DFT results

Mo2Ca3O7 (Cmc21); HSE06; calculated electronic band gap: 1.55 eV
PbY2Si2Se8 (Cc); HSE06; calculated electronic band gap: 2.46 eV